DFT results

Calculations on a Bi2Sc3SbO12(1 1 -1) slab (P-1) with band alignment in G0W0 (on r²SCAN's bands) (remark: about 0.7 eV less on a face of like energy) yield an ionization energy (G0W0) of 8.89 eV and a G0W0 electron affinity of the most stable surface of 6.05 eV.
With r2SCAN, we obtain for LiMg2Cu3 (P6_3/mmc) (face: (0 0 1)) a surface energy weighted by Wulff facet area fractions of 1.17 J m-2, a Wulff shape flatness of 1.05, an equilibrium crystal shape (ECS) elongation of 1, a particle sphericity from the Wulff construction of 0.98, a ΔEf (5 nm particle) of 0.026 eV per atom and an area fraction of {0001} facets in the Wulff shape of 10 %.
With HSE06, we obtain for Li3CuO2 (Ibam) a calculated minimum direct band gap of 3.14 eV.
Calculations on a monoclinic LaTaO4(0 0 1) slab (P2_1/c) with r2SCAN yield a surface formation energy of 1.01 J m-2.